FrAuI2Cl (I4/mmm); PBEsol (remark: doubtful); mean electronic dielectric constant ε_∞: 15.41; zero-frequency electronic refractive index (directional average): 3.925
MoFe4 (I4/mmm); PBEsol+SOC; density of states N(E) averaged over approximately E_F ± 0.2 eV: 0.720 states/eV per atom; largest on-site spin moment: 2.459 μB; maximum absolute site-resolved orbital moment m_orb: 0.055 μB
Ba4GeP (No. 123), V_Ba^0 center, 24 atoms per supercell, pure elements as reference; r2SCAN+SOC (remark: doubtful: it includes the strain energy of another functional's geometry); E_form: 1.08 eV
AgBaNaSe4Sn(100) (No. 82), 3.7 Å thick; HSE06; calculated band gap: 2.75 eV
Hf3MnN (No. 63), V_Hf^0 center (site 1 of 2), 30 atoms per supercell, pure elements as reference; PBEsol; E_form: 4.15 eV
CoGe2Zr3(100) (No. 62), 16.0 Å thick; r²SCAN; vacuum work function: 4.05 eV
HMgPRa (No. 156); HSE06; average volume per atom: 22.6 Å3/atom
La5S8Y3 (No. 166), Ba_La center (site 1 of 3), 1-in-10 replacement; r²SCAN; substitution energy: 0.73 eV